First-principles data

r²SCAN run on Ca2MgAsSb in Cmc21, at 4 GPa finished: longest distance from Sb to its first shell of neighbours = 3.186 Å, change in volume = -7.854 %
LDA run on rhombohedral Ti3S in R-3c finished: density of states within about 0.2 eV of the Fermi level = 1.030 states/eV per atom
r²SCAN run on LaAsO4 in I41/amd, on the lattice of LaVO4 finished: mean distance to the nearest neighbour = 1.827 Å, mean distance from the As site to its 4 nearest neighbours = 1.695 Å
LDA run on tetragonal CsClF in I4/mmm finished: energy of formation = -2.1 eV/atom
HSE run on monoclinic YInSi2O7 in C2 finished: volume = 12 Å³/atom
HISS run on tetragonal Al4N2PAs in I-42m (remark: without LO-TO splitting) finished: top optical phonon = 567 cm-1
HSE run on cubic ScPdCoGa in F-43m (remark: not the ground state) finished: elastic constant C44 = 73.78 GPa, largest spin moment on one atom = 1.765 μB, Poisson's ratio (Hill average) = 0.295, longitudinal speed of sound in a polycrystal = 5.079 km/s, transverse speed of sound in a polycrystal = 2.737 km/s, elastic Debye temperature = 366.7 K
MACE-MPA-0 (machine-learned potential) run on CaCu2SiSe4 in I-42m finished: energy of formation = -0.7 eV/atom
HSEsol run on tetragonal In2Ni2BiSb in P-4m2 finished: volume = 20 Å³/atom
HSE12s run on trigonal Y2ZrN3 in P-3m1, pressurized to 8 GPa finished: density of states within about 0.2 eV of the Fermi level = 0.159 states/eV per atom
rMGGAC run on trigonal CsPbIrH6 in P3m1 finished: computed smallest direct gap = 2.723 eV
HSE run on monoclinic BaAgI2Br in C2 finished: computed smallest direct gap = 3.924 eV